* bare (0001)-oriented cobalt surface, surface Co atom (bonded to 9 Co, and to S of the adsorbate; 0.1 Å above the adsorbate-free surface's top heavy atom; one of 3 alike) beside reacted EtSH (split into C2H5S (on Co) and H (on Co)), coverage 1.19 per nm²: RPBE ΔSCF on r2SCAN+rVV10 geometries (remark: its lab check passed, but had no case like this; other products may be lower; about the mean of a spin-split line) XPS chemical shift of Co 2p3/2 from the substrate component -0.11 eV
* gas-phase dissociative electron attachment e⁻ + SnH3Me → SnH3⁻ + CH3: ωB97M-V//ωB97X-D3(BJ) (remark: not checked against measurements) thermodynamic energy threshold E_thr at 0 K 1.06 eV